Calculated properties

Formula  Space group  Case  Method  Remark  Result
1T-platinum(IV) selenide  -  Ag on the Pt site (Ag<sub>Pt</sub>), sublattice concentration 1/9  r2SCAN+D3(BJ)  -  density of states within about 0.4 eV of the Fermi energy 0.250 states/eV per atom
Y<sub>4</sub>Al<sub>5</sub>Zn  Amm2, no. 38  -  DFT (PBEsol)  -  density of states within about 0.4 eV of the Fermi energy 0.695 states/eV per atom; ΔE<sub>mix</sub> vs. Cmcm Y<sub>2</sub>Al<sub>3</sub> and Cmcm Y<sub>2</sub>Zn<sub>3</sub> -4.384 meV atom⁻¹
Cr5Pt3  Cmmm  Au substituting for Pt (next to 8 Cr and 4 Pt), 1 in 12  BEEF-vdW  -  density of states within about 0.4 eV of the Fermi energy 1.362 states/eV per atom; electron spin polarization in an energy window around E<sub>F</sub> 3.09 %; M<sub>tot</sub> per cell 2.395 Bohr magnetons; largest single-site spin moment (m<sub>max</sub>) 0.161 Bohr magnetons
LaScAgGa  F-43m, no. 216  -  r2SCAN+SOC  -  density of states within about 0.4 eV of the Fermi energy 0.798 states/eV per atom
ordered Zr<sub>0.5</sub>Ti<sub>0.5</sub>Se<sub>2</sub>  P2/m, no. 10  Pt on the Ti site (Pt<sub>Ti</sub>), sublattice concentration 1/4  rVV10  -  density of states within about 0.4 eV of the Fermi energy 0.258 states/eV per atom
ScCoNiGa  F-43m  Hf substituting for Sc, 1 in 8  hybrid DFT (HSE06)  -  density of states within about 0.4 eV of the Fermi energy 0.293 states/eV per atom; electron spin polarization in an energy window around E<sub>F</sub> 36.12 %; M<sub>tot</sub> per cell 9.861 Bohr magnetons; largest single-site spin moment (m<sub>max</sub>) 1.615 Bohr magnetons
Nb<sub>3</sub>Ni<sub>2</sub>  I4/mmm, no. 139  neutral Ni monovacancy (V<sub>Ni</sub>), periodic cell with 25 atoms  DFT (PBEsol)  -  density of states within about 0.4 eV of the Fermi energy 0.989 states/eV per atom
L21 MnCo<sub>2</sub>Ge  -  Al on the Mn site (Al<sub>Mn</sub>), x_Al = 25%  WC  -  density of states within about 0.4 eV of the Fermi energy 0.394 states/eV per atom; electron spin polarization in an energy window around E<sub>F</sub> 49.21 %; M<sub>tot</sub> per cell 16.04 Bohr magnetons; largest single-site spin moment (m<sub>max</sub>) 2.918 Bohr magnetons
Ca2Cu3AlGe4  P-4m2  neutral Ge-on-Cu antisite (8-fold site), 30-atom cell  hybrid DFT (HSE06)  -  density of states within about 0.4 eV of the Fermi energy 0.188 states/eV per atom
ordered Sn<sub>0.1875</sub>Ge<sub>0.0625</sub>Si<sub>0.75</sub>  Cm, no. 8  -  hybrid DFT (HSE06)  doubtful: the average over energy may be far from the value at the Fermi level itself, and can even change the other way  density of states within about 0.4 eV of the Fermi energy 0.065 states/eV per atom
Sr5PtAg2  C2/c  Cd substituting for Ag, 12.5% Cd  r2SCAN+SOC  -  density of states within about 0.4 eV of the Fermi energy 0.590 states/eV per atom
La<sub>2</sub>ScPt<sub>3</sub>Si<sub>4</sub>  P-4m2, no. 115  neutral native Pt interstitial (Pt<sub>i</sub>), periodic cell with 30 atoms  DFT (PBEsol)  -  density of states within about 0.4 eV of the Fermi energy 0.434 states/eV per atom
Sc<sub>4</sub>AuZnGa<sub>2</sub>  R-3m, no. 166  neutral Sc monovacancy (V<sub>Sc</sub>) (next to 3 Au, 4 Ga and 1 Zn), periodic cell with 32 atoms  DFT (r2SCAN)  -  density of states within about 0.4 eV of the Fermi energy 0.592 states/eV per atom
Ti2NbRu6Al3  C2/m  neutral Ti-on-Ru antisite (next to 4 Al, 1 Nb and 3 Ti), 24-atom cell  DFT-LDA  -  density of states within about 0.4 eV of the Fermi energy 0.532 states/eV per atom
La<sub>6</sub>YS<sub>8</sub>  I4/mmm, no. 139  neutral native Y interstitial (Y<sub>i</sub>), periodic cell with 30 atoms  DFT (PBEsol)  -  density of states within about 0.4 eV of the Fermi energy 0.493 states/eV per atom
Hf<sub>4</sub>FePt  P4/mcc, no. 124  neutral Pt monovacancy (V<sub>Pt</sub>), periodic cell with 24 atoms  DFT (r2SCAN)  -  density of states within about 0.4 eV of the Fermi energy 1.024 states/eV per atom
SrAu<sub>2</sub>P  I-4m2, no. 119  Te on the P site (Te<sub>P</sub>), sublattice concentration 1/9  DFT-LDA  -  density of states within about 0.4 eV of the Fermi energy 0.347 states/eV per atom
YRu<sub>4</sub>P<sub>2</sub>  P4<sub>2</sub>/mnm, no. 136  Os on the Ru site (Os<sub>Ru</sub>), sublattice concentration 1/16  vdW-DF2  -  density of states within about 0.4 eV of the Fermi energy 0.761 states/eV per atom
Hf2Zn  I4/mmm  Zr substituting for Hf, 1 in 18  DFT (r2SCAN)  -  density of states within about 0.4 eV of the Fermi energy 0.640 states/eV per atom
PdNi<sub>7</sub>Ge<sub>2</sub>Si<sub>6</sub>  Pm, no. 6  -  DFT-LDA  -  density of states within about 0.4 eV of the Fermi energy 0.302 states/eV per atom
Ca<sub>2</sub>ScRh<sub>7</sub>P<sub>3</sub>  I-4m2, no. 119  -  DFT-LDA  -  density of states within about 0.4 eV of the Fermi energy 0.633 states/eV per atom
Cr  Im-3m  Y substituting for Cr, 1 in 32  OFR2  -  density of states within about 0.4 eV of the Fermi energy 0.725 states/eV per atom
fluorite-type PtSn<sub>2</sub>  -  Ir on the Pt site (Ir<sub>Pt</sub>), sublattice concentration 1/8  DFT (PBEsol)  doubtful  density of states within about 0.4 eV of the Fermi energy 0.320 states/eV per atom
Ba<sub>2</sub>Pt<sub>6</sub>GeAs  R-3m, no. 166  P on the As site (P<sub>As</sub>), sublattice concentration 1/4  hybrid DFT (HSE06)  -  density of states within about 0.4 eV of the Fermi energy 0.282 states/eV per atom